First-principles data

compound & space group & system & lab value & theory & remark & computed largest E_g near the Fermi energy [eV] & computed highest occupied to lowest unoccupied eigenvalue gap [eV] \\
\hline
ScGaAl2N4 & Pm & neutral H interstitial, under +3% of biaxial strain in the (010) plane ({11-20} on the underlying hexagonal axes), 32-atom cell & - & DFT-PBEsol & - & 2.289 & 0.000 \\
trigonal Zr₃S₂Se₄ & P3̄m1 & - & - & PBE0+D3(BJ) & - & 1.660 & 1.660 \\
Al5PAs2Sb2 & Cm & - & - & DFT-PBE & - & 1.002 & 1.002 \\
hexagonal BeSe & P6₃mc & Bi incorporated on the Se sublattice, -3% biaxial strain in the (0001) plane, 1/18 doping & undoped BeSe (adamantine, F-43m): band gap = 4.3 eV (300 K) & DFT-PBEsol & doubtful: the moment doesn't fit the electron count, so bands are partly filled on this k-mesh & 1.590 & 0.000 \\